Simulation summary

Crystal, System, Theory, Remark, Result
CH₃N(C)CH₂* fragmentation step giving CH₃NC* + CH₂* on an Cu(111) slab, -, rev-vdW-DF2, "a stray imaginary mode, so a lower structure may lie near", N-C distance in the transition state (breaking bond) 2.05 Å; magnitude of the transition state's imaginary frequency (rigid slab) 367 cm-1; net Bader charge on the adsorbate in the transition state -0.68 e; zero-point correction to the forward barrier -0.15 eV
a free-standing (010) film of 4 cation layers cut from polar orthorhombic (Pca21) Hf0.5Zr0.5O2, "polar axis c, Hf and Zr in alternate planes, with 2 × (O replaced by 2 F) on each face per 27 Å² cell", one-shot HSE06 on r2SCAN+rVV10 orbitals and geometries, not checked against measurements; it may have no barrier to the lower form; only metastable; the k-mesh can miss a band edge, ionisation energy (face with the higher vacuum level) 10.62 eV; ionisation energy (face with the lower vacuum level) 8.52 eV; electron affinity (face with the higher vacuum level) 4.91 eV; electron affinity (face with the lower vacuum level) 2.81 eV; computed band gap (counting any surface states) 5.71 eV
SiN(CH₃)₂(a) → N(CH₃)₂(a) + Si(a) on the W(110) facet, -, r2SCAN+rVV10//rev-vdW-DF2, not checked against measurements, reaction energy (each species adsorbed separately) -0.37 eV
gas-phase dissociative electron attachment e⁻ + GeH2MeCl → GeH2Cl + CH3⁻, -, B2GP-PLYP-D3(BJ)//ωB97X-D3(BJ), not checked against measurements, thermochemical threshold energy at 0 K 3.40 eV
ionizing electron–molecule collision e + Se(SiH₃) → SiH₃ + Se⁺ + 2e in the gas phase, -, CCSD(T)//ωB97X-D3(BJ), not checked against measurements, thermochemical threshold energy at 0 K 12.68 eV
clean amorphous InGaZnO₄, "surface In atom (bonded to 4 O, and to Cl of the adsorbate; 1.1 Å below the adsorbate-free surface's top heavy atom) beside intact adsorbed ZnCl2, areal coverage of 0.86 per square nanometer", HSE06 ΔSCF on r2SCAN+rVV10 geometries, "its lab check passed, but had no case like this; one small patch, and a learned potential made the glass", core-level In 3d5/2 binding-energy shift (relative to the substrate's own line) 0.11 eV
cubic BAs, "Sn_B, charge state +1", r2SCAN, -, displacement of Sn from the lattice site 0.00 Å
polar orthorhombic (Pca21) ZrO2 with Ce on 6.25% of the cation sites, "(001) film at -3% biaxial strain, one quasi-random Zr30Ce2O64 cell, single domain, axis 1 the long one and 3 along the polarization as counted from fluorite", LDA, not checked against measurements, piezoelectric constant e31 -0.29 C/m²; piezoelectric constant e32 -2.05 C/m²; piezoelectric constant e15 0.12 C/m²; piezoelectric constant e24 1.01 C/m²
isolated neutral Sn–W diatomic system, "lowest electronic state found, relative to the separated-atom limit", scalar-relativistic Hartree-Fock, "not checked against measurements; lacks spin-orbit coupling, which matters here", interaction energy (1.1 Å apart) 189.2 eV; interaction energy (1.2 Å apart) 126.4 eV; interaction energy (1.3 Å apart) 85.21 eV; interaction energy (1.4 Å apart) 57.96 eV; interaction energy (1.5 Å apart) 39.19 eV; interaction energy (1.6 Å apart) 26.35 eV
surface reaction Ru(CH₃NC(CH₃)NCH₂)_ads → Ru_ads + CH₃NC(CH₃)NCH₂_ads on Ru(101̄1), -, harmonic transition-state theory on rev-vdW-DF2, this method missed its lab check on barriers; an earlier saddle may be higher, "log10 of the forward rate constant in s⁻¹ (200 °C) 7.7; log10 of the forward rate constant in s⁻¹ (300 °C) 8.5; log10 of the forward rate constant in s⁻¹ (400 °C) 9.1; log10 of the backward rate constant in s⁻¹ (300 °C, per site at unit coverages) 4.8"
non-crystalline silicon oxycarbide containing 9 atom % C but no H (simulation cell Si₄₂C₁₀O₆₄), "reaction Si-O + HCl → Si-Cl + H-O of one molecule with one Si-O bond, one bond chosen for a low TS, 1.65 Å long, coordination 3 O + 1 C at the attacked Si and 2 Si at the leaving O, angle at that O 92°", r2SCAN+rVV10, not checked against measurements; the glass is a bond-switching model, energy of the molecule beside the bond before it reacts (relative to the free gas and the empty glass) -0.55 eV
substitutional Mo on the Rh site 0.8 Å below the Si-terminated (011) surface of MnP-type RhSi, b < a < c setting, RPBE on rescaled rev-vdW-DF2 geometries, the same calculation in rev-vdW-DF2 missed its lab check on pure metals, "substitution energy (Mo taken from solid Mo, Rh returned to solid Rh) 2.29 eV; segregation energy (from the like site 3.3 Å deep, negative if this site is favored) 0.39 eV"
gaseous Mg(SiMe3)2, -, PBE0-D3(BJ), -, Mg-Si distance (centre to ligand) 2.616 Å; intrinsic atomic orbital charge on the central Mg 1.06 e; Bader charge on the central Mg 1.34 e
gas-phase dissociative ionization e⁻ + AlH(iPr) → AlH + iPr⁺ + 2 e⁻, -, CCSD(T)//ωB97X-D3(BJ), not checked against measurements, thermochemical threshold energy at 0 K 8.91 eV
an O vacancy with added H near the interface of amorphous Al2O3 on bixbyite In2O3(001), 4.7 Å into the bixbyite In2O3 from interface 1, HISS, one site in one model; the passivant doesn't stay bonded at the defect; its depth differs with its charge; not checked against measurements, passivation reaction energy (negative if exothermic) exchanging atoms with H2 molecules (Fermi level at mid-gap of bixbyite In2O3) -1.13 eV
substitutional Mn at a site 4.7 Å below the Al(111) surface, -, rev-vdW-DF2, -, height of Mn above the clean surface's top atoms -4.83 Å; displacement of Mn from the lattice site 0.13 Å; distance from Mn to the nearest Al 2.76 Å; Bader charge of Mn -0.48 e; change in the slab's magnetic moment 2.2 μB; largest displacement of a host atom 0.21 Å
GaN (wurtzite), -2% biaxial strain in the (0001) plane of the film, r2SCAN+rVV10, not checked against measurements, static permittivity perpendicular to c (at fixed strain) 9.04; static permittivity along c (at fixed strain) 10.30
Σ41 (910)[001] symmetric tilt grain boundary in bcc Nb, -, PBEsol + Landauer transport, the same calculation in r2SCAN missed its lab check; may depend on the cell's size, specific resistance 0.370 fΩ m²; mean electron reflection probability 41.9 %; Landauer conductance per area 1.133 ×10¹⁵ S/m²
zincblende SiC, "Sb_Si, +1 charge state, excluding phonon scattering by free carriers", r2SCAN + T-matrix and Boltzmann transport, "this method missed its lab check on dopants that give free carriers; the defect's scattering is probably a little low; may not be converged in the phonon mesh; rough, as it's largely extrapolated to long waves", lattice thermal conductivity at 300 K (1e21 defects/cm³) 71.7 W/(m K)
gaseous CuCl(OH)⁻, "singlet, anion of: chloro(hydroxo)copper", ωB97X-D3(BJ), -, harmonic wavenumber (mode 1 of 6 in ascending order) 138 cm-1; harmonic wavenumber (mode 2 of 6 in ascending order) 142 cm-1; harmonic wavenumber (mode 3 of 6 in ascending order) 322 cm-1; harmonic wavenumber (mode 4 of 6 in ascending order) 554 cm-1; harmonic wavenumber (mode 5 of 6 in ascending order) 680 cm-1; harmonic wavenumber (mode 6 of 6 in ascending order) 3878 cm-1
cubic GaAs, "Fᵢ, -1 charge state, excluding phonon scattering by free carriers", HSE06 (partly with r2SCAN force constants) + T-matrix and Boltzmann transport, the same calculation in r2SCAN missed its lab check on dopants that give free carriers; the defect's scattering is probably a little low, threshold defect concentration (lowering the lattice thermal conductivity at 300 K by 10%) 7.6e+18 cm⁻³; threshold defect concentration (lowering the lattice thermal conductivity at 300 K by 50%) 1.4e+20 cm⁻³
a-TiO₂ with a surface OH coverage of 4.1 per nm², "tetrakis(dimethylamido)hafnium adsorbed on a full inhibitor layer of acetylacetone (enol) (bound by Hacac + OH* → C5H7O2* + H2O; 2.0 per nm²), A = 1.46 nm² per cell", rev-vdW-DF2//r2SCAN+rVV10, not checked against measurements; one patch of a glass that a learned potential made, molecular adsorption energy (negative if bound) -0.80 eV
the gas-phase dissociative electron attachment e⁻ + TaF4(OH) → TaF4 + OH⁻, -, B2GP-PLYP-D3(BJ)//ωB97X-D3(BJ), not checked against measurements, thermochemical threshold energy at 0 K 3.32 eV
the gas-phase dissociative ionization e⁻ + AlMe2(SiMe3) → AlMe(SiMe3) + CH3⁺ + 2 e⁻, -, CCSD(T)//ωB97X-D3(BJ), not checked against measurements, thermochemical threshold energy at 0 K 13.23 eV
amorphous Al2O3 with 7.2 OH per nm², "surface O atom (bonded to H and Al, and to In of the adsorbate; 0.1 Å below the adsorbate-free surface's top heavy atom) beside reacted InMe3 (split into C2H6In (on O) and CH3 (on Al)), coverage 0.90 per nm²", r2SCAN on r2SCAN+rVV10 geometries, "one small patch, and a learned potential made the glass; the surface is metastable, as it has a lower form; other products may be lower", "Bader charge of O (ground state) -1.43 e; Bader charge of O (with the core hole, counting its charge) -0.84 e"
amorphous 2:3:1 indium-gallium-zinc oxide, "O atom (bonded to 1 In and 2 Ga; 2.82 Å from the defect) at interstitial H (charge +1; as a hydroxyl; nearest metals In at 2.7 Å, In at 2.8 Å, In at 2.9 Å, In at 2.9 Å and In at 3.0 Å)", HSE06 on r2SCAN geometries, such values missed their lab check; a learned potential made the glass, quadrupole coupling C_Q of ¹⁷O 5.55 MHz
amorphous 2:1:1 indium-gallium-zinc oxide, "In atom (bonded to 6 O; 2.53 Å from the defect) at interstitial H (charge -1; as a hydroxyl; nearest metals In at 2.5 Å, Zn at 2.5 Å, In at 2.6 Å, In at 2.6 Å and Zn at 2.7 Å)", HSE06 on r2SCAN geometries, "such values missed their lab check, which had only other elements; a learned potential made the glass; metals trap two of the electrons, and in HSE06 such forms are almost never as stable as charge +1", quadrupole coupling C_Q of ¹¹⁵In 268 MHz
monoclinic Ga₂O₃, "Cu_Ga, charge 0, spin 1, on the Ga site with 6 O at a mean 2.00 Å, about Cs symmetry, nucleus: O with 3 Ga at 1.87 to 2.08 Å and 1 Cu at 1.98 Å, 1.98 Å from the atom with the most spin", DD-PBE0 on HSE06 geometries, "the sign means little, as η is near 1", quadrupole coupling eQVzz/h of ¹⁷O 2.14 MHz
fluorine-passivated Si(100)-2×1 surface with one fluorine atom on each dimer atom, "etch step (*Si)2SnF2 + HF(g) → (*Si)SnF3 + *SiH (HF breaking the Sn-Si back bond; once the site has reacted with 1 F2; Sn in place of the reacting Si atom), simulation cell of 1.18 nm²", transition-state theory on HSE06-D3(BJ)//r2SCAN+rVV10 with a CCSD(T) cluster correction, r2SCAN+rVV10 missed its lab check on barriers, "log10 of the rate of crossing the barrier in s⁻¹ (from the gas at 1 Torr, per free site, 25 °C) -21.8; log10 of the rate of crossing the barrier in s⁻¹ (from the gas at 1 Torr, per free site, 250 °C) -11.2; log10 of the rate of crossing the barrier in s⁻¹ (from the gas at 1 Torr, per free site, 600 °C) -5.4; log10 of the rate constant of crossing the barrier in s⁻¹ (from the adsorbed state, 25 °C) -17.1; log10 of the rate constant of crossing the barrier in s⁻¹ (from the adsorbed state, 250 °C) -4.5; log10 of the rate constant of crossing the barrier in s⁻¹ (from the adsorbed state, 600 °C) 2.3"
a-Ga-Zn-O (cation ratio Ga:Zn = 5:1), "O atom (bonded to 3 Ga; 2.45 Å from the defect) at an O vacancy holding two H (charge 0; as two H on metals; the missing O was bonded to 2 Ga and 2 Zn; nearest metals Zn at 1.8 Å, Ga at 2.0 Å, Ga at 2.1 Å, Zn at 2.3 Å and Ga at 3.3 Å)", r2SCAN, not checked against measurements; a learned potential made the glass; with the core hole its sign may differ, initial-state O 1s binding-energy shift (relative to its element's mean in the defect-free film) 0.23 eV; initial-state O 1s binding-energy shift (relative to the same atom without the defect) -0.12 eV
monoclinic (P21/c) HfO2 with Sc on 6.25% of the cation sites and compensating vacancies on 1.56% of the O sites, "clamped to the polar phase's (111) plane at +2% biaxial strain, in its own lowest orientation, one quasi-random Hf30Sc2O63 cell", PBEsol, not checked against measurements, shortest edge of the pseudocubic cell 4.932 Å; middle edge of the pseudocubic cell 5.098 Å; longest edge of the pseudocubic cell 5.293 Å
parallel-plate capacitor of wurtzite-type AlN(0001) with both Ni(111) plates grounded, "8 cation planes in the film, lattice mismatch taken up by straining the fcc nickel, sharp-interface monodomain model", r2SCAN+rVV10, not checked against measurements, out-of-plane polarization in the film's middle as a share of the bulk's 100 %